Computed values

- Rb₃Ta(O₂)₄ (rubidium tetraperoxotantalate) (space group I4̄2m, tetragonal), T/K = 300: r²SCAN median speed (heat carriers) 1.5 km/s
- half-Heusler HfPtSn: r²SCAN hole polaron mass 0.67 m_e
- NiRh₄Pt₄ (space group I4/mmm, tetragonal): r²SCAN+SOC orbital moments (spins along c, Ni) 0.027 μB, orbital moments (spins along c, Rh) 0.041 μB, orbital moments (spins along c, Pt) 0.070 μB, orbital moments (spins along a, Ni) 0.027 μB, orbital moments (spins along a, Rh) 0.037 μB, orbital moments (spins along a, Pt) 0.079 μB
- Sr₃Pt₂Ge₄ (space group C2/m, monoclinic): r²SCAN field gradient Vzz (Pt) 20.3 ×10²¹ V/m², field gradient's asymmetry (Pt) 0.97
- Fe₂RhPt₈ (space group C2/m, monoclinic): r²SCAN field gradient's asymmetry (Rh) 0.45
- Ca2AuGe (space group P4/mmm): r²SCAN quadrupole coupling size (Au) 55.9 MHz, highest NQR line (Au) 27.9 MHz
- Ir₄InB₄ (space group P4₂/n, tetragonal), 193Ir Mössbauer spectrum: r²SCAN quadrupole splitting (Ir) 2.89 mm/s, field gradient Vzz (Ir) 16.9 ×10²¹ V/m², field gradient's asymmetry (Ir) 0.83
- monolayer arsenene on Al(110): r²SCAN+rVV10 change of vacuum level on adding the sheet 0.159 eV
- Ga₃VO₇ (space group R3m, rhombohedral): r²SCAN rms displacement along one axis at 0 K (Ga) 0.037 Å, rms displacement along one axis at 0 K (V) 0.037 Å, rms displacement along one axis at 0 K (O) 0.061 Å
- V₂MoIn (space group P4/mmm, tetragonal): r²SCAN Curie Weiss temperature 118 K
- Cu₂HgSnTe₃Se (space group Cm, monoclinic): GW (G0W0@HSE06) calculated least direct gap 0.43 eV
- La₃SbS₆ (space group Cmc2₁, orthorhombic): HSE06+SOC undoped carriers of each sign (900 K) 2.3e+15 per cm³
- BaNdGaO4 (space group P212121), Ga on Nd's site: r²SCAN with HSE06 band edges unpaired electrons outside 4f shells (charge -1) 1
- BaZnAsF (space group P4/nmm), Pm on Ba's site, in the growth that favours it most: r²SCAN with HSE06 band edges (remark: further charges may be stable) formation energy with Fermi level in mid gap 0.28 eV
- potarite (PdHg): r²SCAN quadrupole coupling size (Hg) 91.4 MHz, highest NQR line (Hg) 45.7 MHz
- Tl₃HgZn₂F₉ (space group P3̄m1, trigonal): r²SCAN field gradient Vzz (Hg) -4.86 ×10²¹ V/m², field gradient's asymmetry (Hg) 0.00, quadrupole coupling size (Hg) 45.5 MHz, highest NQR line (Hg) 22.7 MHz
- Ba₂VN₃ (space group Cmce, orthorhombic), nickel-on-vanadium substitution: r²SCAN with HSE06 band edges transition level below conduction band (-2/-3) 0.19 eV
- Yb2IrIn8 (space group P4/mmm): r²SCAN field gradient Vzz (Ir) 0.50 ×10²¹ V/m², field gradient's asymmetry (Ir) 0.00, quadrupole coupling size (Ir) 9.81 MHz, highest NQR line (Ir) 4.91 MHz
- CaB₁₂H₁₂ (calcium dodecahydro-closo-dodecaborate) (space group C2/c, monoclinic), T/K = 300: r²SCAN four phonon percent of heat carrying phonons scattering 45, tunnelling percent of conductivity 51
- ZrCrAl (space group Imma, orthorhombic): r²SCAN+SOC orbital moments (spins along b, Zr) -0.023 μB, orbital moments (spins along b, Cr) -0.019 μB, orbital moments (spins along c, Zr) -0.018 μB, orbital moments (spins along c, Cr) -0.019 μB
- Ce₂Ni₃OsSi₄ (space group P4̄m2, tetragonal): r²SCAN field gradient Vzz (Os) -11.2 ×10²¹ V/m², field gradient's asymmetry (Os) 0.00, quadrupole coupling size (Os) 232 MHz, highest NQR line (Os) 116 MHz
- K₂AuBi (space group Cmcm, orthorhombic): r²SCAN+rVV10 field gradient Vzz (Au) -42.5 ×10²¹ V/m², field gradient's asymmetry (Au) 0.04
- BaAg₂SnSe₄ (space group I222, orthorhombic): r²SCAN+rVV10 rms displacement at 298 K (Sn, a) 0.105 Å, rms displacement at 298 K (Sn, b) 0.115 Å, rms displacement at 298 K (Sn, c) 0.114 Å, rms displacement at 298 K (Se, a) 0.118 Å, rms displacement at 298 K (Se, b) 0.121 Å, rms displacement at 298 K (Se, c) 0.131 Å
- Ba₂AuGa₂ (space group C2/c, monoclinic), 197Au Mössbauer spectrum: r²SCAN quadrupole splitting (Au) 2.29 mm/s, field gradient Vzz (Au) 20.0 ×10²¹ V/m², field gradient's asymmetry (Au) 0.69
- La2Pt2Au (space group P4/mbm): r²SCAN field gradient Vzz (Au) 22.1 ×10²¹ V/m², field gradient's asymmetry (Au) 0.00, quadrupole coupling size (Au) 292 MHz, highest NQR line (Au) 146 MHz
- Cs₂CuHgBr₆ (space group I4/mmm, tetragonal): r²SCAN+U+rVV10 field gradient Vzz (Hg) -39.4 ×10²¹ V/m², field gradient's asymmetry (Hg) 0.00, quadrupole coupling size (Hg) 368 MHz, highest NQR line (Hg) 184 MHz
- Zn2TeSe (space group Cm): r²SCAN+rVV10 rms displacement along one axis at 0 K (Zn) 0.049 Å, rms displacement along one axis at 0 K (Te) 0.039 Å, rms displacement along one axis at 0 K (Se) 0.043 Å
- Sr₂Ag₃In₄Sn (space group P4̄m2, tetragonal): r²SCAN elastic constant (C44) 7.7 GPa
- In2Se5 (space group Cc), electrons: HSE06+SOC Seebeck coefficient at 300 K (doping 1e+21 per cm³) -37 μV/K
- TaSe₄Cl₆ (space group P1̄, triclinic): r²SCAN+rVV10 shifted to the HSE06 gap calculated onset above band gap 0.11 eV, onset of direct absorption at 10 per μm 1.23 eV, direct absorption at 589 nm 0.66 per μm, efficiency of an ideal solar cell 0.5 μm thick by direct absorption 23.1 %
- RhPd₄Pt₄ (space group I4/mmm, tetragonal): r²SCAN field gradient's asymmetry (Pd) 0.84
- SrAuIn3 (space group I4mm): r²SCAN field gradient Vzz (Au) -9.32 ×10²¹ V/m², field gradient's asymmetry (Au) 0.00